Simulation summary

[MS-PBEl] Ge5S2SeTe2 (space group Cm), (010) surface, 7.9 Å film (remark: doubtful: it includes the strain energy of another functional's geometry): γ_surf = 0.1 J/m^2
[GAM] (110) CrH6K2Na surface (space group Fm-3m), 11.4 Å thick film (remark: doubtful: it includes the strain energy of another functional's geometry): γ_surf = 0.4 J/m^2
[r2SCAN+SOC] Ta4Mo5 (space group I4/mmm), (110) surface, 6.8 Å film: γ_surf = 3.0 J/m^2
[MACE-MPA-0 (machine-learned potential)] LiMoOsAl (space group F-43m), (110) surface, 8.5 Å film: γ_surf = 1.9 J/m^2